DFT results

With r²SCAN with semicore states, we obtain for an In atom (bonded to 5 O at 2.08 to 2.30 Å) in InGaZnO₄ with an amorphous structure (quenched structure 8, no defects) (remark: such values missed their lab check, which had only other elements; a learned potential made the glass; the sign means little, as η is near 1) a C_Q (e²qQ/h) of ¹¹⁵In of -244 MHz.